Within r2SCAN+rVV10, ZnRh2SiS6 (P41212) is found to have a magnetic moment of 0.00 Bohr magnetons per atom.